DFT results

Crystal & Symmetry & Case & Method & Calculated energy gap [eV] & observed \\
\hline
Ti3Si3Mo2Ru4 & I4/mmm & - & HSE06 & 0.00 & - \\
Sb4Se4BrCl3 & P3m1 & -3.6% uniaxial strain along [1-100] & r2SCAN0 & 2.30 & - \\
monoclinic CuAuCs4As2 & C2/m, no. 12 & uniaxial strain ε = +1.5% along [100] & HSE06 & 1.60 & - \\
BaZrAs2O8 & C2/m & - & mBJ & 5.11 & - \\
triclinic GaBr2I & P-1, no. 2 & pressurized to 2 GPa & r2SCAN+rVV10 & 2.76 & - \\
cubic Fe3V & Pm-3m, no. 221 & uniaxial strain ε = +0.5% along [111] & PBEsol+DMFT & 0.00 & - \\
tetragonal ordered Sc0.75In0.25N & I4/mmm, no. 139 & - & GLLB-SC & 1.99 & - \\
stannite CoCu2GeSe4 & - & at the lattice parameters of Cu2CoSnSe4 & HSE06 & 0.64 & - \\
tetragonal Hg3BeS4 & I-42m, no. 121 & - & HSE06 & 1.41 & - \\
HfThSi2O8 & I-4m2 & - & HSE06 & 6.44 & - \\
orthorhombic SnNbTi2 & Cmcm, no. 63 & - & HSE06 & 0.00 & - \\
Ag2NaLiZn2Se4 & C222 & - & vdW-DF2 & 0.31 & - \\
rhombohedral Al2In5As4P3 & R3m, no. 160 & - & MGGAC & 1.58 & - \\
B2 cobalt aluminide & - & +3.6% [110]/[001] shear strain & GW (G₀W₀@PBEsol) & 0.00 & unstrained CoAl (Pm-3m): band gap 0 eV (metallic, no gap) \\
monoclinic ZrS3 (zirconium trisulfide) & P21/m, no. 11 & uniaxial strain ε = +2% along [100] & revM11 & 6.94 & unstrained ZrS3 (ZrSe3 type, P21/m): optical gap 2.2 eV (optical absorption) \\
orthorhombic Al2SSe2 & Imm2, no. 44 & - & r2SCAN+D4 & 2.69 & - \\